DFT results

formula, symmetry, system, theory, remark, result
Pb2BiNbO6, C2/m, -, HSE, -, computed band gap 2.72 eV
Ce2PdPt5Al4, Cmmm, on the lattice of Ca2PdPt5Al4, r²SCAN, doubtful, density of states within about 0.4 eV of the Fermi level 0.845 states/eV per atom
VRe₂, "Fd-3m, cubic", -, GGA-PBEsol, -, net magnetic moment 0.35 μB per atom
In₅GaP₄Sb₂, "Pmm2, orthorhombic", "biaxially strained by +1.6% in the (010) plane, cell otherwise fixed", HSE, -, computed smallest direct gap 0.312 eV